Computed values

SSr₂Te [P4/mmm] | rev-vdW-DF2 | mixing energy relative to SrTe and SrS in the Fm3̄m structure: 105.9 meV per atom